[r2SCAN+rVV10] PrTe2Se (#63): shear elastic modulus = 26.1 GPa, Young's modulus (Y) = 66.2 GPa, Poisson's ratio σ = 0.27, density = 6.70 g cm⁻³, B = 41.7 GPa, universal anisotropy index A^U = 2.3
[r²SCAN] Ga7Pd4Ca3 (#12): Pd 4d orbital occupancy per atom = 9.4, barycentre of the filled part of the Pd 4d band referenced to the Fermi energy = -3.44 eV, Ga 4s orbital occupancy per atom = 1.2, barycentre of the filled part of the Ga 4s band referenced to the Fermi energy = -6.38 eV, Ga 4p orbital occupancy per atom = 2.3, barycentre of the filled part of the Ga 4p band referenced to the Fermi energy = -3.05 eV
[r²SCAN] InZr2ScN (#123): V/N = 18.1 Å³ per atom
[r²SCAN] CaRh3Si2 (P6/mmm): imaginary part of the dielectric constant due to interband transitions at 3 eV = 7.2, imaginary part of the dielectric constant due to interband transitions at 5 eV = 5.9
[r2SCAN+U+rVV10] NaTlFe2Br8 (C2/m): ΔEf = -0.87 eV/atom
[r²SCAN] AgLiS (#70): electric field gradient Vzz at Li = 0.073 ×10²¹ V/m², electric field gradient asymmetry η at the lithium nucleus = 0.81, Li NQCC (absolute value) = 0.071 MHz, highest NQR transition frequency for Li = 0.039 MHz, electric field gradient Vzz at Ag = -20.7 ×10²¹ V/m², electric field gradient asymmetry η at the silver nucleus = 0.25
[r²SCAN] TiRu5Ga4 (P4/mmm): imaginary part of the dielectric constant due to interband transitions at 3 eV = 18, imaginary part of the dielectric constant due to interband transitions at 5 eV = 8.2
[r²SCAN] Sc6P3SeS2 (#12): single-crystal elastic constant C11 = 215 GPa, single-crystal elastic constant C12 = 37.6 GPa, single-crystal elastic constant C13 = 41.8 GPa, single-crystal elastic constant C22 = 189 GPa, single-crystal elastic constant C23 = 72.9 GPa, single-crystal elastic constant C33 = 181 GPa